{"compound": "MgBeCd2Te4", "space_group": "Cm", "system": "(0 1 0)-oriented surface, 4.4 Å thin film", "method": "hybrid DFT (HSE06)", "surface energy [J/m2]": 0.2}
{"compound": "InGa4PAs4", "space_group": "Imm2", "system": "(0 1 0)-oriented surface, 4.0 Å thin film", "method": "DFT (r2SCAN)", "surface energy [J/m2]": 0.6}
{"compound": "hexagonal LaBr3", "space_group": "P63/m", "system": "(0001) surface, 6.7 Å film", "method": "hybrid DFT (HSE06)", "surface energy [J/m2]": 0.3}
{"compound": "Ti3Ni2Si4", "space_group": "C2/m", "system": "(001) surface, 13.6 Å film", "method": "AM05", "remark": "doubtful: it includes the strain energy of another functional's geometry", "surface energy [J/m2]": 1.8}
{"compound": "Ga2V2O7", "space_group": "C2/m", "system": "(1 1 0)-oriented surface, 14.6 Å thin film", "method": "HISS", "remark": "doubtful: it includes the strain energy of another functional's geometry", "surface energy [J/m2]": 0.1}
{"compound": "Sn (elemental tin)", "space_group": "Pa-3", "system": "(1 1 0)-oriented surface, 6.4 Å thin film", "method": "PET-OMat-S (machine-learned potential)", "remark": "doubtful: the cells may differ in a second way, such as a distortion that only some of them made, so their differences needn't come from the stated change", "surface energy [J/m2]": 0.2, "lab value": "Sn (I41/amd): mean surface energy 0.68 J/m² (solid at melting point)"}
{"compound": "LiRuO3", "space_group": "P2_1/m", "system": "(0 0 1)-oriented surface, 14.2 Å thin film", "method": "DFT (LDA)", "remark": "doubtful: it includes the strain energy of another functional's geometry", "surface energy [J/m2]": 1.1}
{"compound": "Sc2Pt5Zn", "space_group": "Pbam", "system": "(1 0 0)-oriented surface, 8.3 Å thin film", "method": "WC", "remark": "doubtful: it includes the strain energy of another functional's geometry", "surface energy [J/m2]": 2.3}
{"compound": "Sc3Pd2In3", "space_group": "P-62m", "system": "(10-10)-oriented surface, 6.4 Å thin film", "method": "optB88-vdW", "remark": "doubtful: it includes the strain energy of another functional's geometry", "surface energy [J/m2]": 1.5}
{"compound": "HfZr2Zn3", "space_group": "P4/mmm", "system": "(1 1 0)-oriented surface, 9.3 Å thin film", "method": "r²SCAN+SOC", "remark": "doubtful: it includes the strain energy of another functional's geometry", "surface energy [J/m2]": 1.9}
{"compound": "CoPt2Al4", "space_group": "R-3m", "system": "(0001) surface, 13.5 Å film", "method": "hybrid DFT (HSE06)", "remark": "doubtful: it includes the strain energy of another functional's geometry", "surface energy [J/m2]": 1.5}
{"compound": "Mg2CdS2Se", "space_group": "Cmc21", "system": "(100) surface, 18.5 Å film", "method": "DFT (LDA)", "remark": "doubtful: it includes the strain energy of another functional's geometry", "surface energy [J/m2]": 0.7}
{"compound": "V4ZnGeC2", "space_group": "P-6m2", "system": "(11-20)-oriented surface, 7.3 Å thin film", "method": "DFT (PBEsol)", "surface energy [J/m2]": 2.8}
{"compound": "TiCoGe", "space_group": "P6_3mc", "system": "(10-10)-oriented surface, 3.4 Å thin film", "method": "DFT (r2SCAN)", "surface energy [J/m2]": 2.2}
{"compound": "Ti6RhNi5", "space_group": "C2/m", "system": "(1 0 0)-oriented surface, 19.1 Å thin film", "method": "BEEF-vdW", "remark": "doubtful: it includes the strain energy of another functional's geometry", "surface energy [J/m2]": 1.9}
{"compound": "Mg2Ni4C", "space_group": "I4_1/amd", "system": "(0 0 1)-oriented surface, 5.6 Å thin film", "method": "BLYP", "remark": "doubtful: it includes the strain energy of another functional's geometry", "surface energy [J/m2]": 1.2}